Computed values

AlIn5P6 (C2/m, no. 12) | GGA-PBEsol | enthalpy of formation -0.1 eV atom⁻¹
In4Ag3LiBa2 (P-4m2, no. 115) | PET-OMat-S (machine-learned potential) | enthalpy of formation -0.3 eV atom⁻¹